formula	symmetry	case	method	remark	result
amorphous InGaZnO_x (In/Ga/Zn molar ratio 4/1/1)	-	O atom (bonded to 4 In at 2.11 to 2.31 Å), quenched, defect-free, sample ID 2	r2SCAN with semicore states	such values missed their lab check; a learned potential made the glass	¹⁷O quadrupole coupling constant (C_Q) -2.28 MHz
methylated amorphous SiO2 (a model of SiOCH), with 2.8 Si-CH3 and 1.4 OH per nm²	-	RuO4 adsorbed on a full inhibitor layer of acetic acid (bound by AcOH + OH* → C2H3O2* + H2O; 0.7 per nm²), 1.45 nm² cell	optB88-vdW//r2SCAN+rVV10	not checked against measurements; one patch of a glass that a learned potential made; the slab may have a lower form	molecular adsorption energy (negative if bound) -0.70 eV
a free-standing (001) film of 16 cation layers cut from rutile (P42/mnm) TiO2	-	bare	r2SCAN on r2SCAN+rVV10 geometries	not checked against measurements; these methods wrongly put other TiO2 phases below rutile	relative energy E_rel (bulk P42/mnm rutile = 0) 241.5 meV per cation
scission of surface-bound CH2C(C)CH into surface-bound CH2CC and CH on Ru(0001) predosed with O to 3.9 atoms/nm²	-	lateral cell area: 1.02 nm²	harmonic transition-state theory on rev-vdW-DF2	this method missed its lab check on clean surfaces' barriers	log10 of the forward rate constant in s⁻¹ at 200 °C 5.2; log10 of the forward rate constant in s⁻¹ at 300 °C 6.7; log10 of the forward rate constant in s⁻¹ at 400 °C 7.8; log10 of the reverse reaction rate per site in s⁻¹ at unit coverages and 300 °C 3.0
hydrogen interstitial (H_i) in amorphous In-Zn oxide with In:Zn = 5:1	-	-	DD-PBE0	a learned potential made the glass; not checked against measurements	sample-to-sample spread (1σ) in the +1/-1 transition level, with each charge at its most stable site and only the hydride form at charge -1 0.07 eV
germanium-doped tetragonal-phase ZrO2 (P42/nmc), doping level 6.25% of cation sites	-	in-plane lattice fixed to the polar phase's (001) plane at +2% biaxial strain, most stable orientation of this phase, one Zr30Ge2O64 special quasirandom structure	LDA	not checked against measurements; the tetragonal cell is distorted, and is tetragonal only on average	mean electronic dielectric constant 5.31
W	#229	bound vacancy–hydrogen pair, nearest neighbors of H: 5 W	r2SCAN+rVV10 on rescaled r2SCAN geometries	-	Eb of interstitial H to the vacancy (no ZPE, Eb > 0 for attraction) 1.32 eV
the gas-phase dissociation GaCl2(dmae)⁻ (rearranged) → GaCl2⁻ + dmae	-	dmae: 2-dimethylaminoethoxo	ωB97M-V//ωB97X-D3(BJ)	not checked against measurements	D(0 K) 2.07 eV
single Cs atom on freestanding pristine monolayer MoTe2 in the 1H phase	-	transition state for permeation through the layer	r2SCAN+rVV10	-	distance of the atom from the monolayer mid-plane 1.15 angstrom; Cs Bader charge 0.54 e; μ_Cs (Hirshfeld) 0.03 μB; net spin magnetization 1 μB; shortest Cs-Mo distance 2.75 angstrom; shortest Cs-Te distance 2.90 angstrom
an isolated pair of neutral Ge and Os atoms	-	lowest electronic state found, relative to the separate atoms	scalar-relativistic PBE0	not checked against measurements	V(r = 0.8 Å) 482.1 eV; V(r = 0.9 Å) 292.7 eV
gallium nitride (GaN)	-	N vacancy (V_N), charge 0, spin 1/2, about Cs symmetry, nucleus: Ga with 3 N at 1.94 to 2.00 Å, 2.96 Å from the atom with the most spin	DD-PBE0 on HSE06 geometries	-	⁶⁹Ga quadrupole coupling constant 24.7 MHz; spin density integrated over the atom's Voronoi cell 0.127 electrons
3C-SiC	-	W replacing C (W_C), q = +2, with off-site relaxation of the tungsten atom	HSE06	from a small supercell, whose images affect the defect strongly	length of each of the 3 shortest W–Si contacts, counting neighbors of W and of its unrelaxed position 2.26 angstrom; spring constant for stretching between tungsten and each of the 3 closest silicon atoms adjacent to it or to its initial position 20.1 eV/Å²; length of each of the 3 shortest W–C contacts, counting neighbors of W and of its unrelaxed position 2.34 angstrom; spring constant for stretching between tungsten and each of the 3 closest carbon atoms adjacent to it or to its initial position 5.6 eV/Å²; interatomic distance between W and the 4th nearest of the silicon atoms neighboring it or its starting position 2.68 angstrom; stretching constant k(W–Si) for the 4th nearest Si among atoms neighboring W or its starting site 4.6 eV/Å²
tetragonal (P42/nmc) HfO2 co-doped with Y on 6.25% and Si on 3.12% of the cation sites, with compensating vacancies on 1.56% of the O sites	-	fully relaxed, single Hf29Y2SiO63 SQS	PBEsol	not checked against measurements	computed energy gap (counting any defect levels) 4.37 eV
organosilicate glass (SiCOH) with 25% of the bridging O atoms replaced by CH2 (Si32C16O48H32 supercell)	-	one N2 molecule, transition state at the bottleneck of one simulation cell, in a ring of 8 Si, 2 C and 6 O atoms, centered 1.65 Å from the nearest atom of the unperturbed glass, shortest contact N–H 2.45 Å	r2SCAN+rVV10	the glass is a bond-switching model	total Bader charge of the molecule -0.02 e; molecular bond length 1.112 angstrom; largest shift in position of a host atom 1.33 angstrom; deformation energy of the glass 0.43 eV
diamond cubic Si	Fd-3m	vacancy of Si next to interstitial Li, charge +1, spin 1, about Cs symmetry, nucleus: Si with 4 Si at 2.36 to 2.37 Å, 3.68 Å from the atom with the most spin, mean of 2 alike	HSE06	-	spin density integrated over the atom's Voronoi cell 0.037 electrons; s contribution to the site's PAW-sphere spin magnetisation 0.003 electrons; PAW-sphere p spin population of the atom 0.014 electrons; integrated d spin density inside the atomic PAW sphere 0.001 electrons
the gas-phase dissociative electron attachment e⁻ + HfClBr2 → HfBr2 + Cl⁻	-	-	PBE0-D3(BJ)//ωB97X-D3(BJ)	not checked against measurements	thermodynamic threshold energy at 0 K 1.71 eV